Calculated properties

## Co3Ni [R-3m], -1.5% biaxial strain in the (0001) plane
DFT (LDA) results
computed band gap: 0.00 eV